crystal  system  functional  nearest Si neighbor distance of the Ta solute [Å]  nearest Co neighbor distance of the Ta solute [Å]  Ta solute charge from Bader analysis [e]  Voronoi polyhedral volume of the Ta solute atom [Å3]
Ta substituting for Co at the Σ11 (113)[1-10] symmetric tilt grain boundary in fluorite CoSi2  most stable site, one solute atom per 0.94 nm²  r²SCAN  2.53  2.70  0.91  15.0